{"compound": "IrCo3Pt", "space_group": "R3m", "method": "SevenNet-l3i5 (machine-learned potential)", "remark": "without LO-TO splitting", "maximum zone-center phonon frequency (no LO-TO splitting) [cm-1]": 305}
{"compound": "Zr2TiMoN4", "space_group": "P2/m, no. 10", "system": "(100) plane strained biaxially by +1.5%", "method": "PBEsol", "cell volume per atom [Å^3/atom]": 10.8}
{"compound": "SrCaSe4", "space_group": "Imma, no. 74", "method": "BEEF-vdW", "remark": "doubtful: it includes the strain energy of another functional's geometry", "energy relative to the ordered C2/m structure [meV per atom]": -1.253}
{"compound": "CuSn5Sb4", "space_group": "I4/mmm, no. 139", "method": "PET-OMat-S (machine-learned potential)", "formation energy from the elements [eV per atom]": 0.08}